Within r2SCAN+D3(BJ), ReWMoNbSe8 (No. 25) (-0.75% biaxial strain in the (010) plane) is found to have an electronic density of states near the Fermi level (within about 0.4 eV) of 0.408 states/eV per atom, an energy relative to the unstrained structure of 1.566 meV/atom and a ⟨σ∥⟩ (tension positive) of -1.556 GPa.
Within r2SCAN+rVV10, MoO3 (No. 63) (+1% uniaxial strain along [100]) is found to have a unit-cell parameter a of 3.787 Å, a b-axis lattice constant of 13.95 Å, a unit-cell edge length c of 3.727 Å, a D_calc of 4.859 g cm⁻³, a ⟨dNN⟩ of 1.796 Å and a d_min(O–first shell) of 1.669 Å. When unstrained MoO3 (rhombic, Pnma) is measured, the density is 4.7 g/cm³.
Fe2PdPtTe8 (C2/m) (+2% biaxial strain in the (001) plane, other dimensions held) was studied in GGA-PBEsol, where its net magnetic moment μ equals 0.17 Bohr magnetons per atom.
VSnS3Se (P3m1) was studied in PBEsol+SOC (remark: doubtful: the run may have ended in a false, metastable or unconverged electronic or spin state), where its net magnetic moment μ equals 0.13 Bohr magnetons per atom.
NiCo (No. 62) was studied in r²SCAN, where its electronic density of states near the Fermi level (within about 0.2 eV) equals 0.672 states/eV per atom, its spin polarisation near the Fermi level equals -61.13 % and its largest single-site spin moment (m_max) equals 1.990 Bohr magnetons. Measurements on NiCo (Fm-3m) find an ordered moment of 1.8 μB (for Co, neutron diffraction).
Mo4S6TeSe (P1) was studied in GFN1-xTB (tight binding) (remark: doubtful: it relaxed to a cell whose proportions differ from the given one's by over 8%), where its computed VBM–CBM gap equals 0.96 eV.
Within PET-MAD-S 1.6 (machine-learned potential), HgCu2GeSe2Te2 (No. 5) is found to have a G_Hill of 20.84 GPa, a VRH Young's modulus of 55.31 GPa, a maximum zone-centre vibrational frequency of the computational cell of 241.0 1/cm, an energy relative to the Fmm2 ordering of 1.647 meV/atom, a polycrystalline Poisson's ratio ν (Hill average) of 0.327 and a polycrystalline longitudinal sound velocity of 3.534 km s⁻¹.
Within SevenNet-l3i5 (machine-learned potential), Al5Ni3PtIr (No. 99) is found to have a bulk modulus of 169 GPa.
ScFe2CoC (P4/mmm) was studied in r²SCAN, where its mean atomic volume equals 11.9 A^3/atom.
Within HSE12, C4N5S3 (P-1) is found to have a computed VBM–CBM gap of 0.00 eV.
NbAlPb2O6 (No. 225) was studied in r²SCAN, where its harmonic mean of the directional hole effective masses equals 0.454 m_0, its G_Hill equals 99.21 GPa, its VRH Young's modulus equals 253.4 GPa, its second-order elastic constant C11 equals 294.7 GPa and its second-order elastic constant C12 equals 137.1 GPa.
Within HSE, Nb2Cd2O7 (No. 12) is found to have a computed lowest direct band-gap energy E_dir of 4.900 eV.
GeBi2Te4 (R3m) (R3m order with 30% unlike pairs) was studied in rev-vdW-DF2, where its total energy with respect to the R-3m configuration with 40% unlike-atom pairs equals 7.589 meV/atom.
ZnAt2 (I-42d) was studied in GGA-PBEsol, where its low-frequency dielectric constant equals 8.2.
GaAg3Sr4 (No. 25) was studied in PET-MAD-S 1.6 (machine-learned potential) (remark: without LO-TO splitting), where its maximum zone-center phonon frequency (no LO-TO splitting) equals 151 1/cm.
MoHfTi2C4 (No. 12) (+0.75% biaxial strain in the (001) plane) was studied in HSE, where its electronic density of states near the Fermi level (within about 0.2 eV) equals 0.266 states/eV per atom, its energy relative to the unstrained structure equals 2.426 meV/atom and its ⟨σ∥⟩ (tension positive) equals 4.742 GPa.